Simulation summary

We ran DFT-HSE06 on interstitial O in amorphous InGaZnO4 of low density (5.53 g/cm³) (at a site where it rests at charge 0 as a peroxide ion, with O bonded to Zn at 2.00 Å, Ga at 2.05 Å, In at 2.38 Å, and O bonded to Zn at 1.97 Å, Zn at 2.11 Å, Fermi level at the conduction band minimum, against ½O2) (remark: a learned potential made the glass; not checked against measurements, and a related check on crystals missed; one site in one model; includes a lasting rearrangement of the glass) and found that its charged-state formation energy (q = -2) is -1.15 eV. We ran BEEF-vdW on rescaled rev-vdW-DF2 geometries on a layer of atomic N on the Al-terminated RuAl(100) surface (θ_N = 9.8 atoms/nm²) (remark: the same calculation in rev-vdW-DF2 missed its lab check on pure metals) and found that its mean adsorption energy per N atom (N taken from gaseous NH3 minus 3/2 H2, negative if exothermic) is 0.23 eV. We ran ωB97M-V/SMD//B3LYP-D4 on the third transition state in the aqueous cleavage of the Si-N bond of Si(NH2)2F-NHSiH3 (a cluster model of silicon nitride) by water (helped by acetic acid) (3 further explicit waters, etchant at 1 mol/L, associative path; at this point: H transfer) and found that its WBI of the Si–N bond to the leaving group is 0.61, its net atomic charge of the silicon centre from intrinsic atomic orbitals is 1.83 e and its IAO charge on the leaving N is -1.06 e. We ran RPBE//rev-vdW-DF2 on the Al(CH3)F* fragmentation step giving AlF* + CH3* on an Mo(111) slab and found that its energy barrier for the surface reaction from the adsorbed initial state is 0.42 eV. When N2O adsorbate on Si(111) with a complete Si–CH3 termination layer (adsorbed without dissociation, 0.87/nm²) is calculated with HSE06-D3//r²SCAN+rVV10 (remark: not checked against measurements; at best metastable, as a reacted form is lower in r2SCAN+rVV10), the binding energy to the surface (negative if bound) is -0.14 eV. We ran PBE0-D3(BJ)//ωB97X-D3(BJ) on the gas-phase reaction e + RhH(CO)4 → Rh(CO)4 + H⁺ + 2e (remark: not checked against measurements) and found that its thermochemical threshold Eth(0 K) is 16.36 eV. We ran DFT-r2SCAN on Pb on Hf's site in monoclinic HfO2 (P21/c) (net spin 0 μB at charge 0 and 1 μB at charge -1) (remark: one charge is never the lowest (negative U); the host also self-traps holes; such values missed their lab check) and found that its PL FWHM (0 K, hole capture, initial charge -1) is 0.55 eV. We ran r²SCAN ΔSCF on r²SCAN+rVV10 geometries on a C atom (bonded to 2 O and C, and to Si of the surface) of intact adsorbed EtCOOH on clean (010)-oriented NiSi surface (Pnma convention, b shorter than a and c) (surface coverage 0.89 nm⁻²) (remark: its lab check passed, but had no case like this; the thin slab distorts; the surface is metastable, as it has a lower form; at best metastable, as a reacted form is lower; a bond of the surface opens) and found that its BE(C 1s) relative to the Fermi edge with single-line experimental calibration is 286.68 eV.